Simulation summary

Calculations on a (110)-oriented film of barium vanadium sulfide (roughly 11 angstroms thick) with r²SCAN yield a magnetic moment of 0.14 μ_B/atom.